First-principles data

compound, space group, system, theory, CBM depth below vacuum [eV]
rhombohedral Zn₂SSe, R3m, "(112̄0) surface, slab thickness = 4.0 Å", revPBE+D3(BJ), 3.18